Computed values

r2SCAN predicts that Mg₂SeS (P3m1, No. 156) (300 K) has a frequency below which heat is carried (50%) of 63 cm-1 and a frequency below which heat is carried (90%) of 135 cm-1.

r2SCAN gives the strontium iron molybdenum oxide Sr₂FeMoO₆ (Fm3̄m, No. 225) a nearest neighbours (Mo–O) of 1.93 Å, a nearest neighbours (Fe–O) of 2.01 Å and a nearest neighbours (Sr–O) of 2.79 Å.

r2SCAN predicts that Ti₂Y₂O₅S₂ (I4/mmm, No. 139) (600 K) has a lattice thermal conductivity of 3.8 W/(m K), an isotopically pure lattice thermal conductivity of 3.8 W/(m K), a lattice thermal conductivity in 100 nm grains of 3.1 W/(m K), a lattice thermal diffusivity of 1.4 mm²/s, an isochoric heat capacity of 2.63 MJ/(m³ K) and a heat capacity weighted anharmonic linewidth percent of frequency of 6.4.

r2SCAN+rVV10 gives the cesium lutetium selenide CsLuSe₂ (R3̄m, No. 166) (600 K) a frequency below which heat is carried in 100 nm grains (50%) of 49 cm-1 and a frequency below which heat is carried in 100 nm grains (90%) of 104 cm-1.